Calculated properties

formula	space group	system	method	remark	result
two-atom system of uncharged Cd and Ba in free space	-	lowest electronic state found, relative to the separated-atom limit	scalar-relativistic ωB97M-V	not checked against measurements	interaction energy (0.35 Å apart) 9648.6 eV; interaction energy (0.4 Å apart) 6742.4 eV; interaction energy (0.45 Å apart) 4862.6 eV; interaction energy (0.5 Å apart) 3586.8 eV; interaction energy (0.6 Å apart) 2007.3 eV; interaction energy (0.7 Å apart) 1179.4 eV
initially bare rutile TiO2(110), after replacing 1.7 O per nm² by 2 Br each	-	removal of one surface atom as TiBr4(g), 1.15 nm² cell	rev-vdW-DF2//r2SCAN+rVV10	not checked against measurements; a rebuilt layer, which a real surface needn't reach; an upper bound; sensitive to the slab's thickness	removal energy (at the easiest site found, with any ligands taken from the surface) 3.33 eV
amorphous InGaZnO4	-	Zn atom (bonded to 4 O; 3.22 Å from the defect) at interstitial H (charge -1; as H on metal; nearest metals Zn at 1.6 Å, Ga at 1.7 Å, Zn at 3.0 Å, Zn at 3.2 Å and Ga at 3.3 Å)	LAK on r2SCAN geometries	such values missed their lab check; a learned potential made the glass; usually not the lowest form at this charge	quadrupole coupling C_Q of ⁶⁷Zn 24.4 MHz
tetragonal CuAl2 (copper dialuminide)	#140	freestanding (100) thin film (t = 1.7 nm), 17 atomic layers, symmetric Al termination, as-cut d12 = 1.09 Å to the subsurface Al layer, T = 300 K, I ∥ [001]	RPBE on rescaled r2SCAN geometries	not checked against measurements	ballistic conductance per width (Fermi level shifted by -0.2 eV) 17.9 G₀/nm; ballistic conductance per width (Fermi level shifted by -0.1 eV) 18.7 G₀/nm; ballistic conductance per width (Fermi level shifted by +0.1 eV) 20.5 G₀/nm; ballistic conductance per width (Fermi level shifted by +0.2 eV) 20.3 G₀/nm
gas-phase reaction BMe2(NHMe) → BMe2 + NHMe	-	-	CCSD(T)//PBE0-D3(BJ)	not checked against measurements	bond dissociation enthalpy at 298 K 545.6 kJ/mol
the gas-phase ion-pair formation e⁻ + Ti(OEt)3 → Ti(OEt)2⁺ + OEt⁻ + e⁻	-	-	ωB97M-V//ωB97X-D3(BJ)	not checked against measurements	thermochemical threshold energy at 0 K 9.22 eV
zinc-blende gallium antimonide	-	P-for-Sb substitution, charge-neutral	DFT-r2SCAN	-	displacement of P from the lattice site 0.00 Å
gaseous TiFCl⁺	-	doublet, cation of: chlorofluorotitanium	ωB97X-D3(BJ)	-	harmonic wavenumber (mode 1 of 3 in ascending order) 117 cm-1; harmonic wavenumber (mode 2 of 3 in ascending order) 530 cm-1; harmonic wavenumber (mode 3 of 3 in ascending order) 833 cm-1
diffusion of the interstitial O along the Σ3 (112)[1-10] symmetric tilt grain boundary in L12 Al3Sc	-	-	DFT-r2SCAN	not checked against measurements	segregation energy from the same defect in bulk Al3Sc (negative if bound) -1.23 eV
NH2NH adsorbed on a (111) rhodium surface already carrying 1.3 acetylacetonate groups per square nanometer	-	1.57 nm² cell, acac: acetylacetonate	optB88-vdW//rev-vdW-DF2	the same calculation in rev-vdW-DF2 missed its lab check on clean surfaces	formation energy (against NH3(g) and H2(g)) 0.40 eV
α-tellurium dioxide	-	Si-for-Te substitution	DFT-HSE06	the host's gap may be too narrow	transition level above valence band (0/-2) 3.15 eV; transition level below conduction band (0/-2) 1.05 eV
cubic TaC (tantalum carbide)	#225	Ag diffusion by exchange with a vacancy, substituting for Ta, as a complex with a vacant Ta site	DFT-r2SCAN	-	Bader charge of Ag (at the transition state) 0.34 e; magnetic moment of Ag (at the transition state) 0.0 μB; relaxation volume (at the transition state) 8.9 Å³; shortest Ag-C distance (at the transition state) 2.11 Å; shortest Ag-Ta distance (at the transition state) 2.63 Å
gaseous TiCl2(NH3)⁻	-	doublet, anion of: amminedichlorotitanium	ωB97X-D3(BJ)	a ground state's spin is unsure	highest Hirshfeld spin population on one Cl atom 0.02; Hirshfeld spin population on the ammine ligand -0.45
the reaction CH3OH* → CH3O* + H* on Ir(111) precovered with 13.6 F per nm²	-	1.03 nm² cell	r2SCAN+rVV10//rev-vdW-DF2	not checked against measurements	reaction energy (each species adsorbed separately) 1.26 eV
the gas-phase dissociative ionization e⁻ + GeMe2(NH2)2 → GeMe2(NH2) + NH2⁺ + 2 e⁻	-	-	CCSD(T)//ωB97X-D3(BJ)	not checked against measurements	thermochemical threshold energy at 0 K 14.93 eV
monoclinic hafnium oxide	-	interstitial Ni, charge +3, spin 1/2, about C1 symmetry, nucleus: Hf with 7 O at 2.02 to 2.23 Å and 1 Ni at 2.56 Å, 2.56 Å from the atom with the most spin	DD-PBE0 on HSE06 geometries	hardly checked against measurements for such a metal; the isotropic part lacks core polarization	isotropic ¹⁷⁷Hf hyperfine coupling a -3.11 MHz; axial ¹⁷⁷Hf hyperfine coupling b (A∥ = a + 2b) -0.39 MHz
amorphous phase of In-Ga-Zn-O with 4:1:1 cation stoichiometry	-	In atom (bonded to 5 O at 2.08 to 2.25 Å), sample 1, generated by quenching, no defect introduced	r2SCAN with semicore states	such values missed their lab check, which had only other elements; a learned potential made the glass; the sign means little, as η is near 1	quadrupole coupling C_Q of ¹¹⁵In 99 MHz
an interstitial N2 molecule in amorphous In-Ga-Zn oxide (In:Ga:Zn = 5:1:3)	-	at a site beside a void where it rests at charge 0 as an N2 molecule, with N bonded to In at 2.63 Å, and N bonded to Zn at 2.14 Å, Fermi level at the conduction band minimum, against N2 gas	DFT-r2SCAN	a learned potential made the glass; not checked against measurements; without dispersion; one site in one model	formation energy (charge 0) 1.74 eV
heavily Nb-doped In2O3 (Ia-3) with 3.12% substitution on the In sublattice (9.5×10²⁰ cm⁻³)	-	periodic array of neutral dopants, site beside 6 O, at the undoped r2SCAN lattice, site symmetry 2	DFT-r2SCAN	not checked against measurements; another form is close in energy, and other methods may prefer it	change from spin-orbit coupling in the Fermi level's depth in the band (undoped host with as many electrons in rigid bands) -0.002 eV
shorted metal-ferroelectric-metal structure of Pca2_1 Hf0.5Zr0.5O2(001) with Ti-terminated TiN(111) as top and bottom electrodes	-	8 cation planes thick, ordered alloy, rock-salt TiN strained to fit the film, abrupt single-domain model, polarization counted from cubic fluorite, with Ti in place of all the outermost cations at its top interface, polarized away from the top interface, planes counted from the interface that the polarization points away from	r2SCAN+rVV10	not checked against measurements; the film became distorted at an interface	out-of-plane polar cation-anion offset in cation plane 2 0.20 Å; out-of-plane polar cation-anion offset in cation plane 3 0.24 Å; out-of-plane polar cation-anion offset in cation plane 4 0.24 Å; out-of-plane polar cation-anion offset in cation plane 5 0.24 Å; out-of-plane polar cation-anion offset in cation plane 6 0.24 Å; out-of-plane polar cation-anion offset in cation plane 7 0.16 Å
hydroxylated m-ZrO2(-111) with 4.5 bridging OH/nm²	-	reaction O-[C5H13O2Si]* + Hf(NMe2)4 → O-Hf(NMe2)3* + [C5H13O2Si]NMe2* (Hf(NMe2)4 = tetrakis(dimethylamido)hafnium) at a full inhibitor layer of trimethoxy(propyl)silane (bound by Si(nPr)(OMe)3 + H* → SiC5H13O2* + CH4O; 2.3 per nm²), less one molecule per cell,, 1.33 nm² slab cell, gas phase at 10 Pa	transition-state theory on rev-vdW-DF2//r2SCAN+rVV10	not checked against measurements; from a constrained structure, not a true saddle; the true top may be higher; with estimated vibrations	log10 of the rate constant of the reaction from the adsorbed state in s⁻¹ (250 °C) -9.8
otherwise H-covered Ge(110)	-	reaction SiH2Cl2(g) → SiHCl2* + H* (dissociative adsorption) at two bonded surface atoms (bare Ge and bare Ge), 1.36 nm² cell	rev-vdW-DF2//r2SCAN+rVV10	r2SCAN+rVV10 missed its lab check on barriers	activation barrier (from the adsorbed state) 0.89 eV; transition-state energy (relative to the separated reactants) 0.55 eV; reverse barrier 1.87 eV; overall barrier (largest rise from any state to a later one) 0.89 eV
SiO2(101) (α-cristobalite, single SiOH: 4.9 nm⁻²)	-	surface O atom (bonded to Si, and to Al of the adsorbate; 0.3 Å below the adsorbate-free surface's top heavy atom) beside the adsorbed product of the step O-AlMe2* + H → O-AlMe(CH2)* + H2 (earlier: AlMe3 monomer binds at O-H and loses Me as CH4), 0.61 nm⁻² coverage	HSE06 ΔSCF on r2SCAN+rVV10 geometries	its lab check passed, but had no case like this; the product may have lower forms	core-level O 1s binding energy (from the vacuum level of the adsorbate-free surface, calibrated to one measured line) 536.67 eV; core-level O 1s binding-energy shift (relative to the substrate's own line) -1.28 eV
amorphous phase of In-Ga-Zn-O with 2:2:1 cation stoichiometry	-	O atom (bonded to 4 In; 3.26 Å from the defect) at interstitial H (charge -1; as H on metal; nearest metals In at 1.9 Å, In at 2.0 Å, Ga at 2.6 Å, Ga at 3.1 Å and In at 3.1 Å)	DFT-r2SCAN	such values missed their lab check; a learned potential made the glass; usually not the lowest form at this charge	quadrupole coupling C_Q of ¹⁷O 2.55 MHz; field-gradient asymmetry η 0.67
protolytic equilibrium [Rh(OH)3(H2O)3] ⇌ [Rh(OH)4(H2O)2]⁻ + H⁺ in aqueous medium	-	-	LC-ωPBE-D3(BJ)/SMD//B3LYP-D4 with no outer waters and a literature proton hydration energy	the same calculation in ωB97M-V/SMD missed its lab check; the method's mean absolute error on like measurements is 4.1 log units	pKa at 25 °C 12.6
reaction HMe-amd* → Me-amd* + H* on Al/Co-terminated CoAl(110)	-	HMe-amd: N,N'-dimethylacetamidine, Me-amd: N,N'-dimethylacetamidinate	RPBE//rev-vdW-DF2	not checked against measurements	reaction energy (each species adsorbed separately) -0.80 eV
two-atom system of uncharged Hg and Bi in free space	-	lowest state found, impact parameter b = 0, vs. Ecm	scalar-relativistic CCSD(T)	not checked against measurements; lacks spin-orbit coupling, which matters here	distance of closest approach (at 1 eV) 2.477 Å; distance of closest approach (at 3 eV) 2.179 Å; distance of closest approach (at 10 eV) 1.889 Å; distance of closest approach (at 30 eV) 1.626 Å; distance of closest approach (at 100 eV) 1.341 Å
gaseous propene	-	C atom (bonded to 2 H and C), isolated molecule	r2SCAN on r2SCAN+rVV10 geometries	-	Bader charge of C (ground state) 0.07 e; Bader charge of C (with the core hole, counting its charge) -1.22 e
surface-bound SiFI2 on silicon-terminated TaSi2(10-12)	-	-	rev-vdW-DF2	this method missed its lab check; some starts fell apart, so it may be short-lived	formation energy (against HF(g), SiH4(g), HI(g) and H2(g)) -3.84 eV
hexagonal gallium nitride	-	interstitial Sn diffusion, path: the lowest for long-range travel within one plane, charge +2	DFT-HSE06	a rival form or path lies close; not checked against measurements	migration volume (positive if pressure raises the barrier) -0.6 Å³; slope of the migration barrier with tensile biaxial strain in the (001) plane -92 meV/%; slope of the migration barrier with tensile strain under uniaxial stress along [100] (minimum over orientations) -71 meV/%; slope of the migration barrier with tensile strain under uniaxial stress along [100] (maximum over orientations) -11 meV/%
the gas-phase ion-pair formation e⁻ + AlMe(iPr) → Al(iPr)⁺ + CH3⁻ + e⁻	-	-	ωB97M-V//ωB97X-D3(BJ)	not checked against measurements	thermochemical threshold energy at 0 K 8.89 eV
β-gallium oxide	#12	Ag-for-Ga substitution, gallium site having 6 oxygen neighbours, mean distance 2.00 Å, excess of spin-up over spin-down worth 1 μB at charge -1 and 0 μB at charge -2	DFT-r2SCAN	the host also self-traps holes; such energies were too low in their lab check	vertical emission energy if radiative (hole capture at charge -2) 1.55 eV